Simulation summary

We ran DFT-r2SCAN on thorium oxyselenide (P4/nmm) and found that its E_form is -3.23 eV per atom. When CaPoO₃ (R3c) is calculated with a calculation of effective masses (r²SCAN on HSE06's structure, without spin-orbit coupling), the hole effective mass in the lightest direction is 0.38 m_e, the largest principal effective mass of holes is 0.42 m_e, the energy separation between the highest and second-highest valence bands at the VBM k-point is 2.28 eV, the smallest splitting between the lowest and next conduction bands near the conduction band minimum is 0.00 eV and the minimum energy spacing between the highest and second-highest valence bands near the band edge is 2.11 eV.